Simulation summary

compound, space group, theory, remark, result
rhombohedral dysprosium aluminum borate (DyAl3(BO3)4), R32, r2SCAN meta-GGA, 4f levels left out, energy above hull 0.0 meV/atom; density 4.43 g/cm³
La2InGaO6, P21/c, r2SCAN meta-GGA, -, static dielectric constant 24.1